Calculated properties

We ran r²SCAN on In₂Ga₃Al₃As₈ (P3m1) and found that its CBM effective mass is 0.07 mₑ. When TiSiO4 (I41/a) (+4.5% uniaxial strain along [110], other dimensions held) is calculated with r²SCAN (remark: doubtful), the CBM effective mass is 3.93 mₑ. We ran WC on Cs₂SeI₆ (Fm3̄m) and found that its CBM effective mass is 0.26 mₑ. We ran GGA-PBEsol on ScOI (Pmmn) and found that its CBM effective mass is 1.30 mₑ. When BaAg2SiO3Se (Cmm2) (+2% biaxial strain in the (100) plane) is calculated with r²SCAN, the CBM effective mass is 0.36 mₑ. We ran TASK on MgSnCl₆ (R3̄) and found that its CBM effective mass is 1.39 mₑ. When Au₃NbS₃Se (R3m) is calculated with M06-SX, the CBM effective mass is 0.30 mₑ. When C20H28Br2O4 (P21/c) (at 2 GPa) is calculated with SCAN+rVV10 (remark: doubtful), the CBM effective mass is 8.17 mₑ. We ran DFT-LDA on TeI₄ (I4₁/amd) (+2.25% uniaxial strain parallel to [001]) and found that its CBM effective mass is 1.19 mₑ. We ran TASK on alpha-N (Pa3̄) (-3.6% strain along the [110] axis, no transverse cell relaxation) and found that its CBM effective mass is 2.15 mₑ. We ran GGA-PBEsol on MgSnP₂O₈ (C2/m) (-0.5% isotropic strain within the (010) plane) and found that its CBM effective mass is 0.55 mₑ. We ran GGA-PBEsol on NiSeO3 (Pnma) (remark: not the ground state; doubtful) and found that its CBM effective mass is 1.85 mₑ. When H₄SnNCl₃ (R3) is calculated with r²SCAN, the CBM effective mass is 0.71 mₑ. We ran BLYP on AlB₂N₂P (P3m1) (remark: doubtful) and found that its CBM effective mass is 0.44 mₑ. When Ta₂O₅ (C2/m) (-0.75% isotropic strain within the (010) plane) is calculated with GGA-PBEsol, the CBM effective mass is 0.70 mₑ. When Sr₃SnHf₂O₉ (P4/mmm) (1.5 GPa) is calculated with DFT-LDA, the CBM effective mass is 0.42 mₑ. We ran optB88-vdW on Pb3O4 (Pbam) (+0.5% uniaxial strain along [100]) and found that its CBM effective mass is 0.61 mₑ. We ran DFT-LDA on oldhamite (CaS) and found that its CBM effective mass is 0.41 mₑ. When MgCdSn₂O₄ (Pmm2) is calculated with DFT-LDA (remark: doubtful), the CBM effective mass is 1.12 mₑ. When TlNiAlF₆ (P312) is calculated with r²SCAN, the CBM effective mass is 5.26 mₑ. We ran optB88-vdW on Mg₂Zn₂SSe₃ (R3m) (same cell size and shape as Cd₂Zn₂SSe₃) and found that its CBM effective mass is 0.15 mₑ. We ran PBEsol+D3 on Cs₃NaAu₂Sb₂ (Pm) and found that its CBM effective mass is 0.50 mₑ. We ran r²SCAN on ZnGaAlS₄ (I4̄) and found that its CBM effective mass is 0.28 mₑ. We ran HLE17 on C₁₂H₃₀I₄N₂ (C2/m) (3 GPa) and found that its CBM effective mass is 2.68 mₑ. We ran rVV10 on C28H10F8Te4 (P21/c) and found that its CBM effective mass is 2.82 mₑ. When AlAsO₄ (C222₁) is calculated with GLLB-SC, the CBM effective mass is 0.64 mₑ. When monoclinic MgWO₄ (-0.5% isotropic strain within the (001) plane) is calculated with r²SCAN, the CBM effective mass is 2.46 mₑ. We ran GGA-PBEsol on GaAl₅P₄Sb₂ (Cm) (remark: doubtful) and found that its CBM effective mass is 0.34 mₑ. We ran r²SCAN+D3(BJ) on GeSnS₂Se₂ (Cm) (remark: doubtful) and found that its CBM effective mass is 0.39 mₑ. When Ti₃Si₅C₈ (P3m1) (same cell size and shape as Zr₃Si₅C₈) is calculated with r²SCAN, the CBM effective mass is 1.28 mₑ. We ran r²SCAN on BAl₃P₃As (P3m1) and found that its CBM effective mass is 0.20 mₑ. When Sc2CF2 (R-3m) (+2.25% shear strain between [11-20] and [0001]) is calculated with rev-vdW-DF2 (remark: doubtful), the CBM effective mass is 0.66 mₑ.